Calculated properties

Q: What does a mean-field microkinetic model on optB88-vdW//rev-vdW-DF2 (worse than guessing on published processes) give for thermal ALD of Ir on Ir(111) from Ir(CH2CHCH2)(CO)3, then O2 (doses: 10 Pa for 2 s then 100 Pa for 10 s, with 5 s purges) (remark: this model missed its lab check; the model has no sink for the precursor's carbon, so any that stays limits growth; unlimited, CVD-like growth from an endless supply of gas, with solid C favoured; not yet steady)?
A: The net growth per cycle (GPC) of Ir at 100 °C is 0.99 atoms/nm².